Within EV93, a WV$_2$IrO$_8$(010) slab (space group Imm2, #44) (9.9 Å film) is found to have a work function Φ of 4.7 eV.